| Crystal | System | Theory | Integrated spin density summed over all Hf sites [electrons] | Integrated spin density summed over all O sites [electrons] | Integrated spin density summed over all Ti sites [electrons] |
|---|---|---|---|---|---|
| m-hafnium oxide | Ti substitutional on Hf, +1 charge state, S = 1/2, symmetry close to C1 | DD-PBE0 on HSE06 geometries | -0.03 | 1.06 | -0.03 |